Simulation summary

Crystal, Space group, Functional, Constringence, Polarization anisotropy of the absorption onset [eV], IPA optical dielectric constant, Maximum theoretical power conversion efficiency (PCE) of a solar absorber layer 500 nm thick [%], Absorption coefficient at 589 nm [per μm]
Tl4CdNb2O8, C2/m, r²SCAN with independent particles and HSE06's gap, 14.3, 0.34, 4.37, 1.3, 0.00